Computed values

[PBE] AlScYN3 (P3m1, trigonal): static k value = 45.0
[PBEsol] rutile TiO2, +1.5% shear strain between [001] and [100] (remark: doubtful): static k value = 529.2; vs lab value: unstrained TiO2 (rutile, P42/mnm): static permittivity 100 (298 K)